Calculated properties

Compound	Space group	Theory	Result
CaGa₆Se₁₀	C2	r2SCAN+rVV10	distance to the next valence band 0.06 eV
LiCrV(PO4)2(OH)2	P1	HSE06 hybrid DFT	sizes of the largest moments within atomic spheres (Cr) 2.42 μB; sizes of the largest moments within atomic spheres (V) 0.82 μB
SrMg₄Cu	Pmma	r2SCAN meta-GGA	interband ε2 (3 eV) 4.6; interband ε2 (5 eV) 2.0
C32H30Cu2N6O6	P-1	r2SCAN+rVV10	mean Bader basin volume (N) 12.1 Å³; mean Bader basin volume (H) 6.2 Å³; mean Bader basin volume (Cu) 11.1 Å³; mean Bader basin volume (C) 9.3 Å³; mean Bader basin volume (O) 15.5 Å³
Sc₃AlN	Pm-3m	r2SCAN meta-GGA	states at the Fermi level 0.48 per eV per atom
BeHI	Cmc2₁	r2SCAN+rVV10	electron effective mass 0.52 m_e
Sr₂TcO₄	I4/mmm	r2SCAN meta-GGA	largest spin moment within a sphere 1.47 μB
Ba₂PtInO₆	R-3m	r2SCAN meta-GGA	formation energy -1.9 eV/atom
ScZrGe	P4/nmm	r2SCAN meta-GGA	absorption of a small sphere in water (400 to 700 nm) 15 μm²/μm³; absorption of a small sphere in water (700 to 1350 nm) 5.6 μm²/μm³
EuHPO4	P21/c	r2SCAN meta-GGA	site moments (Eu) 6.77 μB
Ca2Pd2Ag	C2/c	r2SCAN meta-GGA	mean Bader basin volume (Ca) 14.4 Å³; mean Bader basin volume (Pd) 26.7 Å³; mean Bader basin volume (Ag) 26.2 Å³
Pb(VO)2(PO4)2	P21/c	HSE06 hybrid DFT	calculated least direct gap 3.77 eV; calculated band gap with spin-orbit coupling 3.70 eV